{"compound": "Pt8Al", "space_group": "I4/mmm", "system": "(301) surface", "method": "r2SCAN meta-GGA", "remark": "on (301), O next to Al, H to Pt", "barrier to splitting adsorbed H2O in r2SCAN [eV]": 0.46, "transition-state energy for splitting H2O in r2SCAN [eV]": -0.32, "energy of H2O's fragments side by side in r2SCAN [eV]": -0.74}
{"compound": "Ir1 Pt1 Rh1", "space_group": "#129", "system": "(001)-oriented surface", "method": "r2SCAN meta-GGA", "remark": "on (001), next to Pt", "barrier to splitting adsorbed H2O in r2SCAN [eV]": 1.00, "barrier to splitting gaseous H2O in r2SCAN [eV]": 0.67, "energy of H2O's fragments side by side in r2SCAN [eV]": -0.05, "transition-state energy for splitting H2O in r2SCAN [eV]": 0.67}
{"compound": "Hf3SnC2", "space_group": "P63/mmc", "system": "(0001) surface", "method": "r2SCAN meta-GGA", "remark": "on the Hf side of (0001), next to Hf", "barrier to splitting adsorbed H2O in r2SCAN [eV]": 0.19, "transition-state energy for splitting H2O in r2SCAN [eV]": -0.64, "energy of H2O's fragments side by side in r2SCAN [eV]": -4.58}
{"compound": "C4 Ta3 Ti1", "space_group": "#221", "system": "(100)-oriented surface", "method": "r2SCAN meta-GGA", "remark": "on the TiTaC2 side of (100), O next to Ta, H to C and Ta", "barrier to splitting adsorbed H2O in r2SCAN [eV]": 0.49, "transition-state energy for splitting H2O in r2SCAN [eV]": -0.2}
{"compound": "Chevrel-phase Mo₃S₄", "system": "(101̄1)-oriented surface", "method": "r2SCAN meta-GGA", "remark": "on (10−11), O next to Mo, H to S", "barrier to splitting adsorbed H2O in r2SCAN [eV]": 1.08, "energy of H2O's fragments side by side in r2SCAN [eV]": -0.05}
{"compound": "Hf3AlN", "space_group": "Cmcm", "system": "(130) surface", "method": "r2SCAN meta-GGA", "remark": "on (130), next to Hf", "barrier to splitting adsorbed H2O in r2SCAN [eV]": 0.33, "energy of H2O's fragments side by side in r2SCAN [eV]": -2.89, "transition-state energy for splitting H2O in r2SCAN [eV]": -0.7}
{"compound": "epsilon-Hf₃N₂", "system": "(011̄5)-oriented surface", "method": "r2SCAN meta-GGA", "remark": "on (01−15), next to Hf", "barrier to splitting adsorbed H2O in r2SCAN [eV]": 0.20, "transition-state energy for splitting H2O in r2SCAN [eV]": -0.67, "energy of H2O's fragments side by side in r2SCAN [eV]": -3.99}
{"compound": "C2 Ga1 Ta3", "space_group": "#194", "system": "(101̄0)-oriented surface", "method": "r2SCAN meta-GGA", "remark": "on (10−10), O next to Ta, H to Ga and Ta", "barrier to splitting adsorbed H2O in r2SCAN [eV]": 0.53, "transition-state energy for splitting H2O in r2SCAN [eV]": -0.28, "energy of H2O's fragments side by side in r2SCAN [eV]": -1.62}
{"compound": "Na2 P1", "space_group": "#187", "system": "(0001)-oriented surface", "method": "r2SCAN meta-GGA", "remark": "on the first side of (0001), O next to Na, H to Na and P", "barrier to splitting adsorbed H2O in r2SCAN [eV]": 0.22, "transition-state energy for splitting H2O in r2SCAN [eV]": -0.67}
{"compound": "C2 Nb1 V1", "space_group": "#166", "system": "(101̄4)-oriented surface", "method": "r2SCAN meta-GGA", "remark": "on (10−14), O next to Nb, H to C and Nb", "barrier to splitting adsorbed H2O in r2SCAN [eV]": 0.61, "transition-state energy for splitting H2O in r2SCAN [eV]": -0.06}
{"compound": "chalcopyrite MgSnAs2", "space_group": "I-42d", "system": "(110) surface", "method": "r2SCAN meta-GGA", "remark": "on (110), O next to Mg, H to As", "barrier to splitting adsorbed H2O in r2SCAN [eV]": 0.85, "energy of H2O's fragments side by side in r2SCAN [eV]": -0.44}
{"compound": "Co2Ni2Pt5", "space_group": "P4/mmm", "system": "(301) surface", "method": "r2SCAN meta-GGA", "remark": "on (301), O next to Ni, H to Pt", "barrier to splitting adsorbed H2O in r2SCAN [eV]": 0.84, "barrier to splitting gaseous H2O in r2SCAN [eV]": 0.24, "transition-state energy for splitting H2O in r2SCAN [eV]": 0.24}
{"compound": "C3 Ga2 V4", "space_group": "#194", "system": "(0001)-oriented surface", "method": "r2SCAN meta-GGA", "remark": "on (0001), next to Ga", "barrier to splitting adsorbed H2O in r2SCAN [eV]": 0.46, "transition-state energy for splitting H2O in r2SCAN [eV]": -0.01, "energy of H2O's fragments side by side in r2SCAN [eV]": -1.03}
{"compound": "Au2 C2 Ta3", "space_group": "#166", "system": "(0001)-oriented surface", "method": "r2SCAN meta-GGA", "remark": "on the first side of (0001), next to Au", "barrier to splitting adsorbed H2O in r2SCAN [eV]": 1.55, "barrier to splitting gaseous H2O in r2SCAN [eV]": 1.28, "energy of H2O's fragments side by side in r2SCAN [eV]": 0.75, "transition-state energy for splitting H2O in r2SCAN [eV]": 1.28}
{"compound": "Re1 W3", "space_group": "#65", "system": "(001)-oriented surface", "method": "r2SCAN meta-GGA", "remark": "on the W side of (001), next to W", "barrier to splitting adsorbed H2O in r2SCAN [eV]": 0.50, "transition-state energy for splitting H2O in r2SCAN [eV]": -0.12, "energy of H2O's fragments side by side in r2SCAN [eV]": -1.93}
{"compound": "Co4 Fe2 Pt9 Sc1", "space_group": "#123", "system": "(114)-oriented surface", "method": "r2SCAN meta-GGA", "remark": "on (114), O next to Sc, H to Pt and Sc", "barrier to splitting adsorbed H2O in r2SCAN [eV]": 0.47}